Computed values

According to r²SCAN, a regular Si-Ge bond near the interface of SiO2 on Ge(001) (0.2 Å into the amorphous SiO2 from interface 2, total charge 0, reaction: Si-Ge + HF → Si-F + H-Ge) (remark: one path at one site in one model; an end point may not be fully relaxed; the path dips below its start; not checked against measurements) has a forward reaction barrier of 1.31 eV and an energy of reaction (final minus initial state) of -0.45 eV.